Calculated properties

cristobalite-like GeSe2 (I-42d), Re_Ge / HSE06 / full width at half maximum of the emission band at 300 K for electron capture at charge +1 0.27 eV